Simulation summary

Si, zinc–fluorine complex (Zn_Si–F_i), charge +1, spin 1, about Cs symmetry, nucleus: Si with 4 Si at 2.34 to 2.36 Å, 5.76 Å from the atom with the most spin
functional: r2SCAN on HSE06 geometries
remark: the ground state is unsure; not fully relaxed; sensitive to the k-mesh; the isotropic part lacks core polarization
²⁹Si Fermi contact term: -3.50 MHz
anisotropic part b of the silicon-29 hyperfine interaction (where A∥ = a + 2b): -0.85 MHz

alpha-quartz SiO2 in P3221, vacancy–lithium complex (V_Si–Li_i), charge -2, spin 1/2, about C1 symmetry, nucleus: Si with 4 O at 1.60 to 1.64 Å, 1.6 Å from the atom with the most spin
functional: PBEsol on HSE06 geometries
remark: HSE06, which gave the structure, may spread the hole too far; the isotropic part lacks core polarization
²⁹Si Fermi contact term: 25.8 MHz
anisotropic part b of the silicon-29 hyperfine interaction (where A∥ = a + 2b): 1.50 MHz

β-Si3N4, boron–phosphorus complex (B_Si–P_Si), charge -1, spin 1/2, about C1 symmetry, nucleus: Si with 4 N at 1.72 to 1.74 Å, 3.15 Å from the atom with the most spin
functional: DD-PBE0 on HSE06 geometries
remark: this charge is never the stable one; the isotropic part lacks core polarization
²⁹Si Fermi contact term: -88.4 MHz
anisotropic part b of the silicon-29 hyperfine interaction (where A∥ = a + 2b): -4.88 MHz

4H-SiC in P63mc, vacancy of Si, 4H polytype, charge -2, spin 1, on the quasi-cubic site of Si, about Cs symmetry, nucleus: Si with 4 C at 1.82 to 1.90 Å, 4.89 Å from the atom with the most spin, mean of 2 alike
functional: DD-PBE0 on HSE06 geometries
remark: not fully relaxed; the isotropic part lacks core polarization
²⁹Si Fermi contact term: 10.1 MHz
anisotropic part b of the silicon-29 hyperfine interaction (where A∥ = a + 2b): -0.29 MHz

sinoite (Si2N2O), vacancy–hydrogen complex (V_N–H_i), charge -1, spin 1/2, about C1 symmetry, nucleus: Si with 1 O at 1.63 Å and 3 N at 1.72 to 1.73 Å, 3.13 Å from the atom with the most spin
functional: r2SCAN on HSE06 geometries
remark: this charge is never the stable one; the isotropic part lacks core polarization
²⁹Si Fermi contact term: -49.9 MHz
anisotropic part b of the silicon-29 hyperfine interaction (where A∥ = a + 2b): -2.99 MHz